DFT results

Compound & Symmetry & System & Theory & Remark & Result \\
\hline
amorphous In-Ga-Zn oxide (In:Ga:Zn = 3:1:2) & - & In atom (bonded to 6 O at 2.13 to 2.33 Å), defect-free, quenched sample 1 & HSE06 on r²SCAN geometries & such values missed their lab check, which had only other elements; a learned potential made the glass & QCC C_Q for In-115 -203 MHz \\
the reaction SiH2OC(CH3)(CHC(CH3)(O))* → SiHOC(CH3)(CHC(CH3)(O))* + H* on Co/Si-terminated CoSi(100) & - & - & RPBE//rev-vdW-DF2 & the top lies below the separated reactants or products & activation energy (E$_{a}$) relative to the adsorbed reactant state 0.35 eV \\
amorphous In-Zn-O with In:Zn = 1:5 & - & Zn atom (neighbours O at 1.95, 2.02, 2.02 and 2.11 Å; H at 1.69 Å; nearest metal Zn at 2.95 Å; 1.69 Å from the defect) at interstitial H (charge 0; as H on metal; nearest metals Zn at 1.7 Å, Zn at 1.7 Å, Zn at 2.4 Å, Zn at 2.7 Å and Zn at 2.8 Å) & HSE06 on r²SCAN geometries & a learned potential made the glass; this form is never the stable one in HSE06 & s-projected atomic spin population (PAW sphere) -0.010 electrons; l = 1 projected spin population in the atom's PAW augmentation sphere -0.004 electrons; local d spin magnetization in the PAW sphere 0.092 electrons \\
SiF4 adsorbed on fluorinated α-Al2O3(0001), with 15.3 bridging F per nm² & - & coverage 0.73 per nm², intact & r²SCAN+rVV10 & not checked against measurements & adsorption energy, defined as E(adsorbate/surface) − E(surface) − E(free adsorbate) -0.26 eV \\
homogeneous gas-phase protolytic reaction between AlCl3 and CH3OH producing Al(CH3O)Cl2 and HCl & - & - & collision-limit rate theory on PBE0-D3(BJ)//ωB97X-D3(BJ) & the same calculation in ωB97M-V missed its lab check on rates; no saddle was found, and the real rate may be far lower; the pair may be trapped as a complex & common logarithm of an upper bound on the second-order rate coefficient in cm³ molecule⁻¹ s⁻¹ at 100 °C in the infinite-pressure limit -12.2; common logarithm of an upper bound on the second-order rate coefficient in cm³ molecule⁻¹ s⁻¹ at 200 °C in the infinite-pressure limit -11.6; common logarithm of an upper bound on the second-order rate coefficient in cm³ molecule⁻¹ s⁻¹ at 300 °C in the infinite-pressure limit -11.3; common logarithm of an upper bound on the second-order rate coefficient in cm³ molecule⁻¹ s⁻¹ at 400 °C in the infinite-pressure limit -11.0 \\
Heusler Pd$_{2}$ZrAl & Fm-3m & - & PBEsol & not checked against measurements; the lattice has imaginary phonons at 295 K in one or more functionals & A$_{FS}$ (sum of spin-up and spin-down) 28.0 Å⁻²; average carrier speed at the Fermi level 4.62 ×10⁵ m/s; electronic density of states at the Fermi energy, N(E$_{F}$) 0.672 states/(eV atom) \\
H_i in a-In-Ga-Zn-O (In:Ga:Zn = 4:2:3) & - & - & HSE06 + transition-state theory with r²SCAN prefactors & a learned potential made the glass; the activation energy is too high, to judge by measurements & σ$_{Ea}$ of the defect diffusion coefficient over samples, charge +1, 100 to 400 °C 0.17 eV \\
adsorbed H$_{2}$ on tetragonal MoSi$_{2}$(112) (Si termination, Si precoverage 16.9 nm⁻²) & - & 1.24 nm² surface supercell & optB88-vdW//rev-vdW-DF2 & the same calculation in rev-vdW-DF2 missed its lab check on clean surfaces; the surface itself rearranges; the layer rearranges into a lower form than its reference; the layer has a lower arrangement that the search missed & energy of adsorption (negative = exothermic) -0.10 eV; adsorption energy relative to that on the clean surface (positive = destabilized) -0.02 eV \\
4H-carborundum & P6$_{3}$mc & interstitial F, growth conditions chosen to minimise the dopant's formation energy, F chemical potential -4.09 eV referenced to the element & r²SCAN with HSE06 band edges & a lower state may be missing; not checked against measurements & E$_{f}$(q = +1, E$_{F}$ = E$_{VBM}$) 4.78 eV; E$_{f}$(q = -1, E$_{F}$ = E$_{VBM}$) 6.75 eV; defect formation energy with E$_{F}$ halfway between the VBM and CBM 5.19 eV \\
amorphous phase of In-Ga-Zn-O with 1:1:4 cation stoichiometry & - & O atom (neighbours Ga at 1.83 Å (which has 4 O), Ga at 1.85 Å (4 O), In at 2.23 Å (6 O); 2.88 Å from the defect) at an O vacancy holding one H (charge +1; as H on metal; the missing O was bonded to 1 In, 1 Ga and 1 Zn; nearest metals In at 1.8 Å, Zn at 2.5 Å, Ga at 2.6 Å, In at 3.2 Å and Zn at 3.4 Å) & HSE06 on r²SCAN geometries & such values missed their lab check; a learned potential made the glass & ¹⁷O C_Q 5.79 MHz; η$_{Q}$ 0.09 \\
post-reactive complex for MoF$_{5}$ + SiH$_{4}$ → Mo(SiH$_{3}$)F$_{4}$ + HF (silylation, gas phase) & - & spin multiplicity 2 & ωB97X-D3(BJ) & - & Mo-F bond length (bond that breaks during the reaction) 2.77 angstrom; MBO of the Mo–F bond that breaks in the reaction 0.15; H-Si bond length (bond that breaks during the reaction) 4.82 angstrom; MBO of the H–Si bond that breaks in the reaction 0.00; Mo-Si bond distance (bond that forms during the reaction) 2.51 angstrom; Mo-Si Mayer bond order (bond formed by the reaction) 1.00 \\
electron-impact fragmentation of Ti(O)H gas into the cation TiO⁺ and the atomic anion H⁻ & - & - & B2GP-PLYP-D3(BJ)//ωB97X-D3(BJ) & not checked against measurements & thermodynamic threshold energy at 0 K 8.72 eV \\
non-crystalline InGaZnO$_{4}$ with 6.9 surface OH groups per square nanometer & - & reaction HfCl4 → HfCl3* + Cl* at a full inhibitor layer of aniline (bound by aniline + OH* → C6H6N* + H2O; 4.3 per nm²), 1.16 nm² surface unit cell & optB88-vdW//r²SCAN+rVV10 & not checked against measurements; an unconfirmed saddle; one patch of a glass that a learned potential made; the slab has a lower form & energy of the transition state with respect to the separated reactants 0.94 eV; energy barrier with respect to the adsorbed state 1.61 eV; ΔE$_{TS}$ = E$_{TS}$(with inhibitor) − E$_{TS}$(without inhibitor), best site on each surface 2.64 eV \\
pre-reactive complex for gas-phase ligand exchange between WOCl$_{4}$ and Al(C$_{2}$H$_{5}$)$_{3}$ to form WO(C$_{2}$H$_{5}$)Cl$_{3}$ and Al(C$_{2}$H$_{5}$)$_{2}$Cl & - & singlet state & PBE0-D3(BJ)//ωB97X-D3(BJ) & not checked against measurements & ΔH(298 K) relative to separated reactants -49.2 kJ mol⁻¹ \\
gas-phase dissociation GeMe3(NEt2) → GeMe2(NEt2) + CH3 & - & - & B2GP-PLYP-D3(BJ)//ωB97X-D3(BJ) & not checked against measurements & 0 K bond dissociation energy 3.22 eV \\
niobium disilicide & P6$_{2}$22 & ideal stoichiometry & RPBE + transition-state theory with r²SCAN vibrations & the same calculation in r2SCAN missed its lab check on diffusion in compounds; a lower path may exist & diffusion activation energy Q of Nb in the c direction at 300 °C (net atomic transport, not tracer) 5.64 eV; log10 D_Nb (cm²/s) at 100 °C, ∥ c, net transport, not tracer -75.9; log10 D_Nb (cm²/s) at 300 °C, ∥ c, net transport, not tracer -49.4; log10 D_Nb (cm²/s) at 400 °C, ∥ c, net transport, not tracer -42.0 \\
m-zirconium(IV) oxide & - & H–Al defect pair (H$_{\mathrm{i}}$–Al$_{\mathrm{Zr}}$), charge 0, C1 symmetry, local vibrational mode: the highest of 2, mainly a stretch of O-H & HSE06 at r²SCAN's lattice & - & harmonic mode frequency ω (72-site supercell, Brillouin zone sampled at one point) 3734 1/cm \\
tetragonal P42/nmc HfO$_{2}$ with Ca substituting 6.25% of the cation sites and charge-compensating vacancies on 3.12% of the O sites & - & epitaxially strained to the (001) plane of the polar phase at +2% biaxial strain, in its own lowest-energy orientation, single Hf$_{30}$Ca$_{2}$O$_{62}$ SQS & HSE06 on r²SCAN+rVV10 geometries & not checked against measurements; the tetragonal cell is distorted, and is tetragonal only on average & calculated band gap E$_{g}$ (counting any defect levels) 5.92 eV \\
Mo$_{2}$CoB$_{2}$ & Immm & grain-boundary-free, perfectly rough surfaces (p = 0), orientationally averaged & r²SCAN + spin-orbit coupling + a Boltzmann size-effect model & not checked against measurements; its bulk resistivity comes from a calculation that missed its lab check & ρ(295 K) of a square wire, w = h = 5 nm 43.3 μΩ·cm; ρ(295 K) of a square wire, w = h = 10 nm 32.0 μΩ·cm; ρ(295 K) of a square wire, w = h = 20 nm 26.5 μΩ·cm; ρ(295 K) of a square wire, w = h = 50 nm 23.5 μΩ·cm \\
antipolar o-ZrO$_{2}$ (Pbca) with 12.5% of cation sites occupied by Al and 12.5% by Nb & - & fully relaxed, single Zr$_{24}$Al$_{4}$Nb$_{4}$O$_{64}$ SQS & r²SCAN+rVV10 & - & crystal volume per cation-sublattice site 32.43 Å3 \\
aluminium nitride & - & vacancy–Ge defect pair (V$_{\mathrm{N}}$–Ge$_{\mathrm{Al}}$), most stable geometry for each charge state & r2SCAN & not checked against measurements & algebraically smallest eigenvalue of P$_{ij}$, the elastic dipole tensor, in the +2 charge state with E$_{F}$ at the valence-band edge (positive if the crystal expands) -5.2 eV; intermediate principal value of the elastic dipole tensor (positive = expansive) for charge state +2, Fermi level at the VBM -2.9 eV; elastic dipole tensor, max. principal value (q = +2, E$_{F}$ at VBM, > 0 for expansion) 15.1 eV \\
ZrO$_{2}$(-111) (monoclinic, fluorinated surface, 18.0 F/nm²) & - & reaction Zr* + 4 F* + 2 CH4(g) → Zr vacancy + ZrF2(CH3)2(g) + 2 HF(g) at a top Zr atom (originally bonded to already come out onto the surface, 6.4 Å from its site, and has 6 F), restructured surface, 1.33 nm² supercell & r²SCAN+rVV10 & this method missed its lab check on which materials etch; the surface has many rebuilt forms, and lower ones may exist; the surface is metastable, as it has a lower form & net reaction energy per atom removed 7.40 eV \\
pristine Co(0001) & - & reaction Hf(NMe2)4 → C8H23HfN4* + H* (by C-H scission; Hf(NMe2)4 = tetrakis(dimethylamido)hafnium) at a full inhibitor layer of acetylacetone (enol) (bound by Hacac → C5H7O2* + ½ H2; 2.7 per nm²), less one molecule per cell,, 1.47 nm² surface unit cell & rev-vdW-DF2//r²SCAN+rVV10 & not checked against measurements & energy of the transition state with respect to the separated reactants -0.23 eV; energy barrier with respect to the adsorbed state 0.15 eV; final-state energy with products adsorbed, relative to reactants at infinite separation -0.80 eV \\
amorphous In-Zn oxide (In:Zn = 1:2) & - & O atom (bonded to 2 In and 2 Zn; 3.41 Å from the defect) at an O vacancy (charge +2; the missing O was bonded to 4 In; nearest metals In at 2.1 Å, In at 2.2 Å, In at 2.4 Å, In at 2.8 Å and Zn at 3.0 Å) & r2SCAN & not checked against measurements; a learned potential made the glass; includes a lasting rearrangement of the glass; without the cell's charged background, about 0.2 eV higher per unit of positive charge; with the core hole its sign may differ & initial-state contribution to the O 1s binding energy shift from the average over O atoms in the defect-free film 0.19 eV; initial-state O 1s core-level shift (CLS) from the same atom's binding energy in the pristine structure -0.04 eV \\
wolfram & Im-3m & Pt on W's site at the top of the slip by 1/2[11-1] on (112) & PBEsol on r²SCAN geometries & not checked against measurements & ΔE$_{seg}$ (site adjacent to the fault plane, nearest position, negative = segregation favored) -1.455 eV \\
aqueous [Pb(HO2)3]⁻ & - & distorted trigonal pyramidal, singlet, ligand bound by 3 O, protonated at O ×3; ligand, in any protonation state: peroxide & B3LYP-D4/C-PCM with no outer waters & - & length of the lead–oxygen bond to the ligand 2.353 angstrom \\
amorphous phase of In-Ga-Zn-O with 3:1:1 cation stoichiometry & - & In atom (bonded to 6 O at 2.10 to 2.31 Å), defect-free, melt-quenched sample 1 & HSE06 on r²SCAN geometries & such values missed their lab check, which had only other elements; a learned potential made the glass; the sign means little, as η is near 1 & QCC C_Q for In-115 -160 MHz \\
interstitial hydrogen close to the interface of m-HfO$_{2}$(001) with amorphous SiO$_{2}$ & - & in monoclinic-phase HfO$_{2}$ at 4.7 Å from interface 1, the +1 state bonding to 1 O and the -1 state to 3 Hf & HISS & one site in one model; a metastable level in HSE06; the H stays a proton, with its electrons on the stack's own atoms; the same calculation in HSE06 missed its lab check & (+1/0) charge transition level above the VBM of monoclinic HfO$_{2}$ 6.08 eV; (0/-1) charge transition level above the VBM of monoclinic HfO$_{2}$ 3.31 eV \\
imidazole adsorbed on amorphous SiO2 with 2.1 OSiMe3 and 2.1 OH per nm² & - & coverage 0.69 per nm², intact & r²SCAN+rVV10 & not checked against measurements; distant slab atoms move, so it may depend on the cell's size; one small patch, and a learned potential made the glass; the surface is metastable, as it has a lower form & adsorption energy, defined as E(adsorbate/surface) − E(surface) − E(free adsorbate) -0.86 eV \\
individual Ir atom on a free-standing 1H-MoS$_{2}$ monolayer in which O occupies one S site of the upper S plane & - & binding site reached from above, in-plane periodic sheet, 81 atoms per cell excluding the adatom & HSE06+rVV10 on r²SCAN+rVV10 geometries & - & E$_{HOMO}$ vs. vacuum level on the side with the atom -5.89 eV; LUMO energy relative to the vacuum level on the atom's side -4.64 eV \\
La$_{3}$Os & Pnma & geometry optimized at the r²SCAN level, axis convention c < a < b & r2SCAN & - & resistivity–mean free path product for transport along a, constant-λ approximation 35.4 ×10⁻¹⁶ Ω m²; b-axis ρ₀λ figure of merit in the constant-mean-free-path approximation 27.9 ×10⁻¹⁶ Ω m²; ρλ along the c axis at constant λ 38.6 ×10⁻¹⁶ Ω m²; ρ$_{0λ}$ from the directionally averaged conductivity in the constant-mean-free-path approximation 33.3 ×10⁻¹⁶ Ω m² \\
reaction IrCp(CO)2* + O* → Ir(CO)2* + cyclo[CH(O)CHCHCHCH]* on Ir(211) & - & - & rev-vdW-DF2 & this method missed its lab check; a pose with a barely broken bond is lower; a much lower path may exist; only an estimate, as no saddle converged & energy barrier measured from the isolated adsorbed reactants 2.47 eV \\